Computed values

[mBEEF] tetragonal PtCoO4 (I4_1md), Fe incorporated on the Co sublattice, 1 out of 4 (remark: doubtful: it includes the strain energy of another functional's geometry): substitution energy = -0.4 eV
[MS1] beta-CuPd, Pt incorporated on the Cu sublattice, 1 out of 16 (remark: doubtful: it includes the strain energy of another functional's geometry): substitution energy = 0.4 eV
[DFT-PBEsol] Pd2Ag7 (P-31m), In substituting for Ag (next to 10 Ag and 2 Pd), 1 in 21: substitution energy = -0.3 eV
[r²SCAN+SOC] rhombohedral Au3Rb2CsAs2 (R-3m), Zn incorporated on the Au sublattice, 1 out of 12 (remark: doubtful: it includes the strain energy of another functional's geometry): substitution energy = 0.8 eV
[DFT-HSE06] tetragonal GaRh2BaAs (I4mm), Hg incorporated on the Ga sublattice, 1 out of 5: substitution energy = 1.3 eV
[rVV10] monoclinic Re2Mo2S5Te3 (Pm), As incorporated on the S sublattice (site 4 of 5), 1 out of 10: substitution energy = 0.7 eV
[DFT-PBEsol] trigonal CuNb2CS2 (P3m1), W incorporated on the Nb sublattice (3-fold site), 1 out of 8: substitution energy = 1.8 eV
[DFT-r2SCAN] hcp Ag, Sn on a lattice site, 1 out of 36 (remark: doubtful): substitution energy = -0.2 eV
[DFT-PBEsol] La4GeBiTe2 (P2/m), Sb substituting for Bi, 1 in 4: substitution energy = -0.5 eV
[r²SCAN+SOC] cubic In6Zr (Fm-3m), Ag incorporated on the In sublattice, 1 out of 24 (remark: doubtful: it includes the strain energy of another functional's geometry): substitution energy = -0.3 eV
[DFT-PBEsol] orthorhombic PdHf (Cmcm), Pt incorporated on the Pd sublattice, 1 out of 12: substitution energy = -0.9 eV
[r²SCAN+D3(BJ)-ATM] GeSi3C3Sn (Amm2), As substituting for C (4-fold site), 1 in 12: substitution energy = 1.5 eV
[DFT-HSE06] MgBi2O6 (P42/mnm), Zr substituting for Bi, 1 in 8: substitution energy = -5.8 eV
[BEEF-vdW] monoclinic MoTaAs4 (Cm), Nb incorporated on the Ta sublattice, 1 out of 6: substitution energy = -0.3 eV
[HSE06+D3(BJ)] monoclinic Ga5In3Te4Se4 (Pm), As incorporated on the Se sublattice (site 4 of 4), 1 out of 8 (remark: doubtful: it includes the strain energy of another functional's geometry): substitution energy = 1.6 eV
[DFT-PBEsol] Zr2TaMoC4 (P1), Sc substituting for Ta, 1 in 4: substitution energy = -0.2 eV
[DFT-HSE06] La2Ag4InGa3 (P-4m2), Sn substituting for In, 1 in 4 (remark: doubtful: it includes the strain energy of another functional's geometry): substitution energy = -0.2 eV
[r²SCAN+rVV10+SOC] NbIr (P4/mmm), Sc substituting for Ir, 1 in 16: substitution energy = 1.2 eV
[rVV10] rhombohedral In3Se4 (R-3m), Mn incorporated on the In sublattice (3-fold site), 1 out of 12: substitution energy = 0.6 eV
[PET-OMat-S (machine-learned potential)] SnGe5Si2 (Pmm2), Sb substituting for Sn, 1 in 4: substitution energy = 0.3 eV
[rVV10] 6R-TaSe2, Br incorporated on the Se sublattice (site 1 of 4), 1 out of 16: substitution energy = -0.4 eV
[optB88-vdW] tetragonal Cu2LuLaO2Se2 (P4mm), Sb incorporated on the Se sublattice (site 2 of 2), 1 out of 8 (remark: doubtful: it includes the strain energy of another functional's geometry): substitution energy = 2.0 eV
[r²SCAN+SOC] Mn5Si3-type Y5Si3, Hf incorporated on the Y sublattice (8-fold site), 1 out of 20: substitution energy = 0.6 eV
[SCAN+rVV10] Ca6SnO8 (Fm-3m), Ga substituting for Sn, 1 in 4 (remark: doubtful: it includes the strain energy of another functional's geometry): substitution energy = 2.2 eV
[SG4] triclinic BiSc2SbTe6 (P1), Cd incorporated on the Sc sublattice (site 2 of 2), 1 out of 6 (remark: doubtful: it includes the strain energy of another functional's geometry): substitution energy = 2.9 eV
[DFT-r2SCAN] cubic SnMn3C (Pm-3m), P incorporated on the C sublattice, 1 out of 8: substitution energy = 0.1 eV
[vdW-DF3-opt1] cubic AlZnAgSc (F-43m), Ga incorporated on the Al sublattice, 1 out of 8: substitution energy = 0.2 eV
[optB88-vdW] monoclinic SnTi3C (C2/m), Ta incorporated on the Ti sublattice (site 2 of 2), 1 out of 18 (remark: doubtful: it includes the strain energy of another functional's geometry): substitution energy = 0.9 eV
[optB88-vdW] stannite Cu2CdGeSe4 (I-42m), Na substituting for Cd, 1 in 4 (remark: doubtful: it includes the strain energy of another functional's geometry): substitution energy = -0.5 eV
[SG4] hexagonal Cs3As (P6_3cm), S incorporated on the As sublattice, 1 out of 6: substitution energy = -1.4 eV
[SevenNet-0 (machine-learned potential)] stannite-type SnHgCu2Te4, Zr incorporated on the Hg sublattice, 1 out of 4: substitution energy = -0.6 eV
[r²SCAN+D3(BJ)-ATM] 3R-AlCuO2, W incorporated on the Al sublattice, 1 out of 13: substitution energy = 6.3 eV